gas-phase reaction Y(OiPr)3 → Y(OH)(OiPr)2 + propene by ωB97M(2)//PBE0-D3(BJ) (remark: not checked against measurements) => molar enthalpy of reaction, Δ_rH_m, at 298 K 65.0 kJ mol⁻¹
the gas-phase oxidative addition Co(CH2CHCH2)(CO)2 + SiH2Cl2 → Co(CH2CHCH2)(SiH2Cl)Cl(CO)2 by r2SCAN-D4//ωB97X-D3(BJ) (remark: the same calculation in ωB97M-V missed its lab check on transition metals' reaction enthalpies; a species has a lower, rearranged form) => H(products) − H(reactants) at 298 K 11.9 kJ mol⁻¹
formation of RuH(CH₂CHCHCH₂)I(CO)₂ from Ru(CH₂CHCHCH₂)(CO)₂ and HI by gas-phase oxidative addition by PBE0-D3(BJ)//ωB97X-D3(BJ) (remark: the same calculation in ωB97M-V missed its lab check on transition metals' reaction enthalpies; a species has a lower, rearranged form; the path may end in a higher isomer of the product) => H(products) − H(reactants) at 298 K -142.5 kJ mol⁻¹
gas-phase reaction Si(CH3)3(N(C(CH3)(NCH(CH3)2))(CH(CH3)2)) → Si(CH3)3(N(C(CH3)(NH))(CH(CH3)2)) + CH3CHCH2 by r2SCAN-D4//PBE0-D3(BJ) (remark: not checked against measurements; a species has a lower, rearranged form) => 298 K enthalpy of reaction 76.7 kJ mol⁻¹
the gas-phase reaction CHF3 → CF2 + HF by r2SCAN+rVV10//PBE0-D3(BJ) (remark: not checked against measurements) => 298 K enthalpy of reaction 252.9 kJ mol⁻¹
the gas-phase reaction Sn(OtBu)2 → Sn(OH)(OtBu) + Me2C=CH2 by PBE0-D3(BJ) (remark: not checked against measurements) => molar enthalpy of reaction, Δ_rH_m, at 298 K 62.4 kJ mol⁻¹, entropy of reaction at 298 K and 1 bar 187 J/(mol K)
gas-phase reaction Al(CH3CH(CH2)CH3)2(acac) → Al(CH3CH(CH2)CH3)2 + acac, acac: acetylacetonate by RPBE//PBE0-D3(BJ) (remark: not checked against measurements) => 298 K enthalpy of reaction 481.4 kJ mol⁻¹
gas-phase reaction cyclo[CH(SiI3)CHCHCHCH] → Cp + SiI3 by CCSD(T)//PBE0-D3(BJ) (remark: not checked against measurements) => 298 K enthalpy of reaction 290.9 kJ mol⁻¹
gas-phase reaction CH3CH2C(O)CHCHCCH → CH2C(O)CHCHCCH + CH3 by CCSD(T)//PBE0-D3(BJ) (remark: not checked against measurements) => 298 K enthalpy of reaction 349.6 kJ mol⁻¹
gas-phase reaction GaCl2(O2CH) → GaHCl2 + CO2 by r2SCAN-D4//PBE0-D3(BJ) (remark: not checked against measurements) => molar enthalpy of reaction, Δ_rH_m, at 298 K 72.6 kJ mol⁻¹
vapor-phase ligand metathesis of AlF₃ with SiH₂Cl₂ giving AlClF₂ and SiH₂ClF by r2SCAN-D4//ωB97X-D3(BJ) (remark: not checked against measurements) => H(products) − H(reactants) at 298 K -22.6 kJ mol⁻¹
gas-phase reaction AlH2Cp → AlHCp + H by optB88-vdW//PBE0-D3(BJ) (remark: not checked against measurements) => 298 K enthalpy of reaction 322.8 kJ mol⁻¹
the gas-phase reaction HN(CH3)2 + Si(O)(OSiH3)3 → CH3NHCH2 + Si(OH)(OSiH3)3, second reactant: a molecular model of a non-bridging oxygen, which is an Si-O radical; surface modeled: silica by PBE0-D3(BJ)//ωB97X-D3(BJ) (remark: not checked against measurements) => H(products) − H(reactants) at 298 K -124.9 kJ mol⁻¹
the gas-phase reaction TiCp(OMe)3 + H2 → TiH(OMe)3 + CpH by r2SCAN-D4//PBE0-D3(BJ) (remark: not checked against measurements) => molar enthalpy of reaction, Δ_rH_m, at 298 K 147.3 kJ mol⁻¹
gas-phase reaction NiHCl → Ni + HCl by PBE0-D3(BJ) (remark: not checked against measurements; a ground state's spin is unsure) => molar enthalpy of reaction, Δ_rH_m, at 298 K 174.8 kJ mol⁻¹, entropy of reaction at 298 K and 1 bar 95 J/(mol K)
gas-phase reaction SiCl3(CH2CH2CH3) + Si(OH)(OSiH3)3 → Si(OSiH3)3(OSiCl2(CH2CH2CH3)) + HCl, second reactant: a molecular model of a lone silanol; surface modeled: silica by PBE0-D3(BJ)//ωB97X-D3(BJ) (remark: not checked against measurements) => H(products) − H(reactants) at 298 K -39.9 kJ mol⁻¹